First-principles data

Mg<sub>2</sub>Rh<sub>9</sub>Ir [P4/mmm] was studied in DFT-r2SCAN, where its bare intraband plasma frequency ħω_p equals 4.85 eV, its minimum unscreened ħω_p over polarizations equals 3.69 eV, its lowest plasmon frequency equals 22.29 eV, its plasmonic figure of merit −ε′/ε″ at 633 nm equals 0.93, its absorptance averaged over the solar spectrum in the opaque limit equals 22 % and its luminous transmittance T<sub>lum</sub> for a 10 nm thin film equals 14 %. Within DFT-r2SCAN, Ti<sub>4</sub>RuIr<sub>3</sub> [Fmmm] is found to have a worst-axis resistivity scaling figure of merit ρ<sub>0</sub> × λ of 11.8 ×10⁻¹⁶ Ω m². Ba<sub>3</sub>Pt<sub>7</sub>In<sub>2</sub> [R-3m] was studied in DFT-r2SCAN, where its bulk elastic modulus equals 104 GPa. SbAsS3 [Pnma] was studied in r2SCAN+rVV10 shifted to the HSE06 gap, where its n (E ∥ a, λ = 589 nm) equals 4.77, its refractive index n<sub>b</sub> at 589 nm equals 4.50 and its refractive index n in the crystallographic c direction at λ = 589 nm equals 3.60.